Within rev-vdW-DF2, the reaction O2* → 2 O* on Ir(211) precovered with 1.6 (EtCp) per nm² (1.82 nm² cell) (remark: this method missed its lab check on clean surfaces' barriers; no saddle was found on the path) is found to have a proposed-path E$_{max}$ relative to infinitely separated product adsorbates of 2.70 eV and an E$_{max}$(proposed path) − E(gas-phase reactant) of -2.67 eV.

Within B2GP-PLYP-D3(BJ)//ωB97X-D3(BJ), the gas-phase dissociative ionization e⁻ + Mn(SiH3)(CO)4 → Mn(SiH3)(CO)3 + CO⁺ + 2 e⁻ (remark: not checked against measurements; the double hybrid and the other functionals disagree; a ground state's spin is unsure; spin-contaminated) is found to have a thermochemical onset at 0 K of 16.68 eV.

the fifth intermediate in the aqueous oxidation of the Cd-Te bond of Cd(OH)(H2O)2-TeH (a cluster model of CdTe) by H2O2 (3 further explicit waters, etchant at 1 mol/L, multistep oxidation; at this point: with the bond whole and a new group other than water on the metal after the oxidant has split) was studied in B3LYP-D4/C-PCM, where its Cd–Te(leaving group) distance equals 2.848 Å.

An O atom (bonded to 2 Ga and 1 Zn at 1.83 to 1.93 Å) (the lower in coupling of 2 such) in amorphous Ga-Zn mixed oxide with a molar Ga-to-Zn ratio of 1:2 (defect-free, melt-quenched sample 3) was studied in LAK on r2SCAN geometries (remark: such values missed their lab check; a learned potential made the glass), where its ¹⁷O C_Q equals 4.24 MHz.

Cd on the Al site (Cd$_{Al}$) in sapphire (Al$_2$O$_3$) (+1 charge state, S = 1, near-C3 symmetry) was studied in PBEsol on HSE06 geometries (remark: such values missed their lab check; not corrected for spin contamination; values under 150 MHz may be the supercell's), where its electron spin dipole-dipole part of the fine-structure parameter D equals -5 MHz and its magnitude of the transverse zero-field splitting from dipolar spin-spin coupling alone equals 0.00 MHz.

Within DFT-HSE06, a vacancy–Y defect pair (V$_{O}$–Y$_{Hf}$) in HfO$_4$Si in I4$_1$/amd (charge 0, spin 1/2, about Cs symmetry, nucleus: O with 1 Si at 1.62 Å and 2 Hf at 2.22 to 2.24 Å, 1.62 Å from the atom with the most spin) (remark: this charge is never the stable one) is found to have a ¹⁷O principal hyperfine coupling constant (smallest in magnitude) of -42.4 MHz, a ¹⁷O HFC principal value A$_{ii}$ (second largest in magnitude) of -43.8 MHz, a principal component of A(¹⁷O) with the largest absolute value of -85.4 MHz and a core contribution to the ¹⁷O Fermi contact term of 10.3 MHz.

a suspended 6-cation-layer-thick TiO$_2$ membrane cut parallel to the (101) plane of anatase (I41/amd) ((2×1) surface supercell, unpassivated, 1 Ba_Ti + 1 V_O per 39 Å², dopants in the central layers) was studied in r2SCAN+rVV10 (remark: not checked against measurements), where its layer-resolved mean bond-vector change on doping, cation layer 1 from either surface, face-averaged equals 0.03 Å, its layer-resolved mean bond-vector change on doping, cation layer 2 from either surface, face-averaged equals 0.09 Å and its layer-resolved mean bond-vector change on doping, cation layer 3 from either surface, face-averaged equals 0.54 Å.

Within DFT-r2SCAN, Sb on Ta's site in amorphous Ru50Ta50 (mean over sites) (remark: not checked against measurements; a learned potential made the glass; only 1 site gave a value; sites were chosen for an easy hop of the host's atom) is found to have a solute–vacancy binding energy for an adjacent Ta vacancy (positive = attraction) of 0.36 eV.